Simulation summary

When gaseous BCl2Br (name: bromodichloroborane) is calculated with PBE0-D3(BJ)//ωB97X-D3(BJ) (remark: not checked against measurements), the adiabatic electron affinity is 0.72 eV and the anion vertical electron detachment energy (VEDE) is 1.90 eV.

When gaseous AlMe2(iBu) (name: isobutyldimethylaluminium) is calculated with PBE0-D3(BJ)//ωB97X-D3(BJ) (remark: not checked against measurements; the ion is at best metastable), the adiabatic electron affinity is 0.05 eV and the anion vertical electron detachment energy (VEDE) is 0.75 eV.

When gaseous TiO(OH) (name: hydroxooxotitanium) is calculated with r2SCAN-D4//ωB97X-D3(BJ) (remark: not checked against measurements; a ground state's spin is unsure), the adiabatic electron affinity is 1.22 eV.

We ran r2SCAN-D4//ωB97X-D3(BJ) on gaseous InEt (name: ethylindium) (remark: not checked against measurements; more diffuse functions might bind the anion more) and found that its adiabatic electron affinity is 0.37 eV and its anion vertical electron detachment energy (VEDE) is 0.35 eV.